Simulation summary

Formula & Case & Theory & Remark & Result \\
\hline
perovskite SrTiO3 with 3 La for Sr and 3 Al for Ti in 8 formula units & one quasi-random cell, stress-free, space group P1, pseudocubic axes a ≤ b ≤ c & LDA & the same calculation in PBEsol on the r2SCAN+rVV10 structure missed its lab check & electronic dielectric constant along a 5.51; ε^∞_bb 5.59; high-frequency dielectric constant along c 5.49 \\
reaction HI* + O* → OH* + I* on Ru/Si-terminated CsCl-type RuSi(110) & - & RPBE//rev-vdW-DF2 & no saddle was found on the path & energy barrier of the proposed pathway from the isolated adsorbed reactants 0.02 eV \\